Compound  Theory  Energy relative to the R32 structure [meV/atom]
ilmenite zinc tin trioxide  DFT (PBE)  -7.11